{"compound": "HfZr2C3", "space_group": "P3m1", "system": "+0.8% biaxial strain in the (0001) plane", "method": "rSCAN", "calculated direct band gap [eV]": 0.607}
{"compound": "TaPt2Ni", "space_group": "I4/mmm", "method": "HSE06", "calculated E_gap [eV]": 0.0}
{"compound": "CrCu4In", "space_group": "F-43m", "method": "r2SCAN", "C44 [GPa]": 59.09, "largest on-site spin moment [μB]": 3.864, "νH": 0.328, "longitudinal sound speed in the polycrystalline material [km/s]": 4.768, "polycrystalline shear wave velocity [km/s]": 2.415, "elastic Debye temperature θD [K]": 336.5}
{"compound": "YHBr2", "space_group": "P6_3/mmc", "method": "HSE06+D3", "minimum optical phonon frequency ω_min at the Γ point (imaginary modes negative) [1/cm]": 14.28}
{"compound": "Ti3NbN4", "space_group": "I4/mmm", "method": "PBEsol", "N(E) within ~0.2 eV of EF [states/eV per atom]": 0.426, "VRH shear modulus G [GPa]": 192.2, "E_VRH [GPa]": 477.9, "C11 [GPa]": 677.3, "C12 [GPa]": 124.5, "C13 [GPa]": 127.7}
{"compound": "La3AlO", "space_group": "Pm-3m", "method": "AM05", "N(E) within ~0.4 eV of EF [states/eV per atom]": 0.682}
{"compound": "Y2CuGe", "space_group": "Amm2", "method": "r2SCAN-L", "remark": "doubtful: it includes the strain energy of another functional's geometry", "E_f [eV per atom]": -0.6}
{"compound": "hexagonal MgB2", "system": "+4.5% shear strain between [1-100] and [11-20]", "method": "LDA", "minimum optical phonon frequency ω_min at the Γ point (imaginary modes negative) [1/cm]": 330.1}
{"compound": "SrCa2O3", "space_group": "P-3m1", "method": "MACE-MPA-0+D3(BJ) (machine-learned potential)", "VRH shear modulus G [GPa]": 72.70, "E_VRH [GPa]": 177.6, "C11 [GPa]": 202.9, "C12 [GPa]": 60.18, "C13 [GPa]": 58.22, "C33 [GPa]": 197.5}
{"compound": "Hf2NbAl", "space_group": "P4/mmm", "method": "r2SCAN", "E_f [eV per atom]": -0.2}
{"compound": "Ta4NbW", "space_group": "C2/m", "system": "+1.6% biaxial strain in the (010) plane", "method": "PET-OMAD-S (machine-learned potential)", "remark": "without LO-TO splitting", "highest Γ-point phonon frequency [1/cm]": 196}
{"compound": "VCr2", "space_group": "C2/m", "method": "r2SCAN", "average volume per atom [Å³ per atom]": 12}